Simulation summary

Calculations on ordered Mg₀.₇₅Cd₀.₂₅S in P4̄3m, No. 215 with hybrid DFT (HSE06) yield a calculated band gap of 3.77 eV.